formula & system & theory & stretched Ir-Cl bond length in the TS geometry (bond breaking) [Å] & abs(ν_imag) at the TS, rigid slab [1/cm] & q_ads(TS), net Bader charge [e] & zero-point vibrational energy correction to the forward reaction barrier [eV] \\
\hline
the reaction IrCl* → Ir* + Cl* on Ir(111) precovered with 3.9 N per nm² & 1.03 nm² cell & rev-vdW-DF2 & 3.94 & 63 & -0.38 & -0.02 \\